Calculated properties

interstitial H in amorphous In2O3, charge -1, as a hydroxyl whose O is bonded to In at 2.16 Å, In at 2.43 Å, In at 2.44 Å, with the next O 2.04 Å from H by r2SCAN (remark: a learned potential made the glass; this method's wavenumbers just missed their lab check) -> O-H stretching vibration wavenumber without anharmonic correction 3483 cm-1, oxygen–hydrogen bond length 0.978 Å, Bader atomic charge of H 0.59 e
H_i defect in amorphous In-Ga-Zn oxide, cation ratio In:Ga:Zn = 2:2:1, +1 charge state, OH with O bonded to Ga (2.08 Å) and In×2 (2.23/2.33 Å), d(H···O) = 2.33 Å to the next O by r2SCAN (remark: a learned potential made the glass; this method's wavenumbers just missed their lab check) -> O-H stretching vibration wavenumber without anharmonic correction 3606 cm-1, oxygen–hydrogen bond length 0.973 Å, Bader atomic charge of H 0.62 e
H_i defect in amorphous In-Ga-Zn oxide, cation ratio In:Ga:Zn = 1:3:6, q = -1, hydroxyl site: O coordinated by Zn (1.99 Å), Zn (2.00 Å), Ga (2.21 Å), next O 1.62 Å away from H by r2SCAN (remark: a learned potential made the glass; this method's wavenumbers just missed their lab check) -> O-H stretching vibration wavenumber without anharmonic correction 3182 cm-1, oxygen–hydrogen bond length 0.989 Å, Bader atomic charge of H 0.61 e
amorphous Ga$_{2}$O$_{3}$ containing an H_i defect, charge -1, hydroxyl O bonded to Ga at 1.91 and 1.98 Å, next O at 2.21 Å from H by r2SCAN (remark: a learned potential made the glass; this method's wavenumbers just missed their lab check) -> O-H stretching vibration wavenumber without anharmonic correction 3687 cm-1, oxygen–hydrogen bond length 0.968 Å, Bader atomic charge of H 0.59 e
H_i defect in amorphous In-Ga-Zn oxide, cation ratio In:Ga:Zn = 1:2:1, charge +1, hydroxyl O bonded to In at 2.16, 2.27 and 2.57 Å, next O at 2.43 Å from H by r2SCAN (remark: a learned potential made the glass; this method's wavenumbers just missed their lab check) -> O-H stretching vibration wavenumber without anharmonic correction 3644 cm-1, oxygen–hydrogen bond length 0.972 Å, Bader atomic charge of H 0.60 e
interstitial H in amorphous InGaZnO4 (cooled at 270 K/ps), charge +1, as a hydroxyl whose O is bonded to Ga at 1.85 Å, In at 2.21 Å, with the next O 2.49 Å from H by r2SCAN (remark: a learned potential made the glass; this method's wavenumbers just missed their lab check) -> O-H stretching vibration wavenumber without anharmonic correction 3720 cm-1, oxygen–hydrogen bond length 0.967 Å, Bader atomic charge of H 0.60 e
interstitial H in amorphous In-Ga oxide (In:Ga = 2:1), charge -1, as a hydroxyl whose O is bonded to In at 2.18 Å, In at 2.19 Å, In at 2.25 Å, with the next O 1.44 Å from H by r2SCAN (remark: a learned potential made the glass; this method's wavenumbers just missed their lab check) -> O-H stretching vibration wavenumber without anharmonic correction 2578 cm-1, oxygen–hydrogen bond length 1.021 Å, Bader atomic charge of H 0.64 e
H_i defect in amorphous In-Ga-Zn oxide, cation ratio In:Ga:Zn = 1:4:1, charge -1, hydroxyl O bonded to Ga at 1.91 and 1.98 Å, next O at 1.81 Å from H by r2SCAN (remark: a learned potential made the glass; this method's wavenumbers just missed their lab check) -> O-H stretching vibration wavenumber without anharmonic correction 3253 cm-1, oxygen–hydrogen bond length 0.988 Å, Bader atomic charge of H 0.62 e
H_i in a-In-Ga-O (In:Ga = 1:2), q = +1, hydroxyl site: O coordinated by Ga (1.91 Å), Ga (2.07 Å), In (2.31 Å), next O 1.65 Å away from H by r2SCAN (remark: a learned potential made the glass; this method's wavenumbers just missed their lab check) -> O-H stretching vibration wavenumber without anharmonic correction 2949 cm-1, oxygen–hydrogen bond length 1.003 Å, Bader atomic charge of H 0.62 e
H_i defect in amorphous In-Ga-Zn oxide, cation ratio In:Ga:Zn = 3:1:2, charge +1, hydroxyl O bonded to Zn at 1.87 and 1.96 Å, next O at 1.88 Å from H by r2SCAN (remark: a learned potential made the glass; this method's wavenumbers just missed their lab check) -> O-H stretching vibration wavenumber without anharmonic correction 3554 cm-1, oxygen–hydrogen bond length 0.973 Å, Bader atomic charge of H 0.58 e
interstitial H in amorphous In-Ga-Zn oxide (In:Ga:Zn = 2:1:1), charge -1, as a hydroxyl whose O is bonded to Ga at 1.93 Å, Zn at 2.01 Å, In at 2.30 Å, with the next O 2.52 Å from H by r2SCAN (remark: a learned potential made the glass; this method's wavenumbers just missed their lab check) -> O-H stretching vibration wavenumber without anharmonic correction 3552 cm-1, oxygen–hydrogen bond length 0.974 Å, Bader atomic charge of H 0.55 e
H_i defect in amorphous In-Ga-Sn oxide, cation ratio In:Ga:Sn = 4:1:1, +1 charge state, OH with O bonded to Sn (2.15 Å) and In×2 (2.31/2.46 Å), d(H···O) = 2.13 Å to the next O by r2SCAN (remark: a learned potential made the glass; this method's wavenumbers just missed their lab check) -> O-H stretching vibration wavenumber without anharmonic correction 3519 cm-1, oxygen–hydrogen bond length 0.978 Å, Bader atomic charge of H 0.60 e
interstitial H in amorphous In-Ga-Zn oxide (In:Ga:Zn = 1:1:2), charge -1, as a hydroxyl whose O is bonded to Zn at 2.06 Å, Zn at 2.12 Å, In at 2.20 Å, with the next O 1.64 Å from H by r2SCAN (remark: a learned potential made the glass; this method's wavenumbers just missed their lab check) -> O-H stretching vibration wavenumber without anharmonic correction 3078 cm-1, oxygen–hydrogen bond length 0.995 Å, Bader atomic charge of H 0.61 e
interstitial H in amorphous In-Ga-Zn oxide (In:Ga:Zn = 3:1:1), charge -1, as a hydroxyl whose O is bonded to Zn at 1.91 Å, In at 2.15 Å, In at 2.59 Å, with the next O 1.6 Å from H by r2SCAN (remark: a learned potential made the glass; this method's wavenumbers just missed their lab check) -> O-H stretching vibration wavenumber without anharmonic correction 2999 cm-1, oxygen–hydrogen bond length 0.999 Å, Bader atomic charge of H 0.61 e
H_i defect in amorphous In-Ga-Zn oxide, cation ratio In:Ga:Zn = 5:1:3, +1 charge state, OH with O bonded to Ga (1.96 Å) and In×2 (2.27/2.30 Å), d(H···O) = 1.71 Å to the next O by r2SCAN (remark: a learned potential made the glass; this method's wavenumbers just missed their lab check) -> O-H stretching vibration wavenumber without anharmonic correction 2995 cm-1, oxygen–hydrogen bond length 1.001 Å, Bader atomic charge of H 0.62 e
interstitial H in amorphous In-Ga-Zn oxide (In:Ga:Zn = 4:1:1), charge +1, as a hydroxyl whose O is bonded to Zn at 2.08 Å, In at 2.17 Å, In at 2.31 Å, with the next O 1.64 Å from H by r2SCAN (remark: a learned potential made the glass; this method's wavenumbers just missed their lab check) -> O-H stretching vibration wavenumber without anharmonic correction 2860 cm-1, oxygen–hydrogen bond length 1.009 Å, Bader atomic charge of H 0.61 e
interstitial H in amorphous In-Sn-Zn oxide (In:Sn:Zn = 3:1:2), charge +1, as a hydroxyl whose O is bonded to In at 2.16 Å, In at 2.36 Å, with the next O 2.09 Å from H by r2SCAN (remark: a learned potential made the glass; this method's wavenumbers just missed their lab check) -> O-H stretching vibration wavenumber without anharmonic correction 3541 cm-1, oxygen–hydrogen bond length 0.978 Å, Bader atomic charge of H 0.60 e
H_i defect in amorphous In-Ga-Zn oxide, cation ratio In:Ga:Zn = 5:1:6, +1 charge state, OH with O bonded to Zn (2.10 Å) and In×2 (2.28/2.36 Å), d(H···O) = 1.73 Å to the next O by r2SCAN (remark: a learned potential made the glass; this method's wavenumbers just missed their lab check) -> O-H stretching vibration wavenumber without anharmonic correction 3102 cm-1, oxygen–hydrogen bond length 0.998 Å, Bader atomic charge of H 0.62 e
interstitial H in amorphous In-Zn oxide (In:Zn = 2:1), charge -1, as a hydroxyl whose O is bonded to Zn at 1.98 Å, Zn at 2.15 Å, In at 2.30 Å, with the next O 2.18 Å from H by r2SCAN (remark: a learned potential made the glass; this method's wavenumbers just missed their lab check) -> O-H stretching vibration wavenumber without anharmonic correction 3687 cm-1, oxygen–hydrogen bond length 0.968 Å, Bader atomic charge of H 0.56 e
H_i in a-Ga-Zn-O (Ga:Zn = 1:2), charge -1, hydroxyl O bonded to Zn at 2.00, 2.06 and 2.08 Å, next O at 2.29 Å from H by r2SCAN (remark: a learned potential made the glass; this method's wavenumbers just missed their lab check) -> O-H stretching vibration wavenumber without anharmonic correction 3649 cm-1, oxygen–hydrogen bond length 0.970 Å, Bader atomic charge of H 0.57 e
interstitial H in amorphous Ga-Zn oxide (Ga:Zn = 2:1), charge +1, as a hydroxyl whose O is bonded to Ga at 1.84 Å, Ga at 1.92 Å, with the next O 1.68 Å from H by r2SCAN (remark: a learned potential made the glass; this method's wavenumbers just missed their lab check) -> O-H stretching vibration wavenumber without anharmonic correction 3154 cm-1, oxygen–hydrogen bond length 0.993 Å, Bader atomic charge of H 0.64 e
H_i in a-In-Ga-O (In:Ga = 1:5), OH species in charge state -1, O–Ga bond length 2.00 Å, O–In bond length 2.05 Å, nonbonded H···O 1.86 Å to the next O by r2SCAN (remark: a learned potential made the glass; this method's wavenumbers just missed their lab check) -> O-H stretching vibration wavenumber without anharmonic correction 3440 cm-1, oxygen–hydrogen bond length 0.979 Å, Bader atomic charge of H 0.61 e
interstitial H in amorphous In-Zn oxide (In:Zn = 1:1), charge +1, as a hydroxyl whose O is bonded to Zn at 1.98 Å, In at 2.15 Å, Zn at 2.20 Å, with the next O 1.69 Å from H by r2SCAN (remark: a learned potential made the glass; this method's wavenumbers just missed their lab check) -> O-H stretching vibration wavenumber without anharmonic correction 2958 cm-1, oxygen–hydrogen bond length 1.004 Å, Bader atomic charge of H 0.63 e
H_i defect in amorphous In-Ga-Zn oxide, cation ratio In:Ga:Zn = 10:1:1, charge -1, hydroxyl O bonded to In at 2.19, 2.39 and 2.42 Å, next O at 2.38 Å from H by r2SCAN (remark: a learned potential made the glass; this method's wavenumbers just missed their lab check) -> O-H stretching vibration wavenumber without anharmonic correction 3556 cm-1, oxygen–hydrogen bond length 0.972 Å, Bader atomic charge of H 0.52 e
H_i defect in amorphous In-Ga-Zn oxide, cation ratio In:Ga:Zn = 2:1:2, charge -1, hydroxyl O bonded to Zn at 2.00, 2.05 and 2.06 Å, next O at 2.5 Å from H by r2SCAN (remark: a learned potential made the glass; this method's wavenumbers just missed their lab check) -> O-H stretching vibration wavenumber without anharmonic correction 3398 cm-1, oxygen–hydrogen bond length 0.980 Å, Bader atomic charge of H 0.53 e
H_i defect in amorphous In-Ga-Zn oxide, cation ratio In:Ga:Zn = 4:2:3, OH species in charge state +1, O–Zn bond length 1.97 Å, O–In bond length 2.11 Å, nonbonded H···O 2.31 Å to the next O by r2SCAN (remark: a learned potential made the glass; this method's wavenumbers just missed their lab check) -> O-H stretching vibration wavenumber without anharmonic correction 3732 cm-1, oxygen–hydrogen bond length 0.967 Å, Bader atomic charge of H 0.59 e
H_i in a-In-Zn-O (In:Zn = 5:1), charge -1, hydroxyl O bonded to In at 2.26, 2.38 and 2.46 Å, next O at 2.03 Å from H by r2SCAN (remark: a learned potential made the glass; this method's wavenumbers just missed their lab check) -> O-H stretching vibration wavenumber without anharmonic correction 3615 cm-1, oxygen–hydrogen bond length 0.970 Å, Bader atomic charge of H 0.57 e
H_i in a-In-Ga-O (In:Ga = 3:1), +1 charge state, OH with O bonded to Ga (2.12 Å) and In×2 (2.23/2.25 Å), d(H···O) = 1.89 Å to the next O by r2SCAN (remark: a learned potential made the glass; this method's wavenumbers just missed their lab check) -> O-H stretching vibration wavenumber without anharmonic correction 3323 cm-1, oxygen–hydrogen bond length 0.989 Å, Bader atomic charge of H 0.61 e
interstitial H in amorphous In-Ga oxide (In:Ga = 1:1), charge -1, as a hydroxyl whose O is bonded to Ga at 1.91 Å, Ga at 1.99 Å, with the next O 2.6 Å from H by r2SCAN (remark: a learned potential made the glass; this method's wavenumbers just missed their lab check) -> O-H stretching vibration wavenumber without anharmonic correction 3196 cm-1, oxygen–hydrogen bond length 0.989 Å, Bader atomic charge of H 0.52 e
H_i in a-Ga-Zn-O (Ga:Zn = 1:1), charge +1, hydroxyl O bonded to Zn at 1.95, 1.95 and 2.35 Å, next O at 2.48 Å from H by r2SCAN (remark: a learned potential made the glass; this method's wavenumbers just missed their lab check) -> O-H stretching vibration wavenumber without anharmonic correction 3681 cm-1, oxygen–hydrogen bond length 0.970 Å, Bader atomic charge of H 0.59 e
H_i in a-Ga-Zn-O (Ga:Zn = 1:5), charge +1, hydroxyl O bonded to Zn at 2.00, 2.11 and 2.14 Å, next O at 2.16 Å from H by r2SCAN (remark: a learned potential made the glass; this method's wavenumbers just missed their lab check) -> O-H stretching vibration wavenumber without anharmonic correction 3610 cm-1, oxygen–hydrogen bond length 0.972 Å, Bader atomic charge of H 0.57 e
H_i in a-In-Zn-O (In:Zn = 1:5), q = +1, hydroxyl site: O coordinated by Zn (2.01 Å), Zn (2.14 Å), In (2.49 Å), next O 2.27 Å away from H by r2SCAN (remark: a learned potential made the glass; this method's wavenumbers just missed their lab check) -> O-H stretching vibration wavenumber without anharmonic correction 3569 cm-1, oxygen–hydrogen bond length 0.976 Å, Bader atomic charge of H 0.57 e